Calculated properties

formula; symmetry; method; result
C15H8Cl5NO; P-1; r2SCAN+rVV10; energy of formation -0.06 eV per atom
SrHfS3; Pmc21; r²SCAN; computed band gap 1.24 eV
monoclinic Zn5Au5Ag2; C2/m, #12; r²SCAN; "colour CIELAB (L*) 89; colour CIELAB (a*) 1; colour CIELAB (b*) 4; colour CIELAB (C*) 4"
PrPtSn; P-62m; r²SCAN; "wavelength (dip in reflectance) 510 nm; reflectance (dip in reflectance) 43 %"
orthorhombic Pd2YLa; Amm2, #38; r²SCAN; "electrons per atom (filled shells, Pd 4d) 9.3; band centre from the Fermi level (filled shells, Pd 4d) -3.41 eV"
Cd(OH)Cl; P63mc; r2SCAN+rVV10; "elastic constant (C11) 99.7 GPa; elastic constant (C12) 53.1 GPa; elastic constant (C13) 34.4 GPa; elastic constant (C33) 52.1 GPa; elastic constant (C44) 15.0 GPa"
orthorhombic Al3Cu2IrZrHf2; Amm2, #38; r²SCAN; volume 16.6 Å³ per atom
tetragonal ZnAu4AgMg2; P4/mmm, #123; r²SCAN; "mean Bader basin volume (Mg) 5.6 Å³; mean Bader basin volume (Ag) 17.4 Å³; mean Bader basin volume (Au) 23.7 Å³; mean Bader basin volume (Zn) 12.2 Å³"
tetragonal Ga2Ni3Nb; P4/mmm, #123; r²SCAN; "states at the Fermi level per eV per atom of its element (Nb 4d) 1.16; states at the Fermi level per eV per atom of its element (Ni 3d) 0.67; states at the Fermi level per eV per atom of its element (Ga 4s) 0.050; states at the Fermi level per eV per atom of its element (Ga 4p) 0.25"
YBC; C2/m; r²SCAN; "unscreened plasma energy of free electrons 4.05 eV; least unscreened plasma energy over polarisations 3.33 eV; lowest plasmon 13.59 eV; plasmonic quality −ε1/ε2 at 633 nm 0.07; sunlight absorbed by an opaque piece 57 %; daylight through a 10 nm film 53 %"
tetragonal Ni9MnGe2; P4/mmm, #123; r²SCAN; energy of formation -0.22 eV per atom
monoclinic MoLaSr2O6; P21/c, #14; r2SCAN+U; mean spins with what they induce (Mo) 1 μB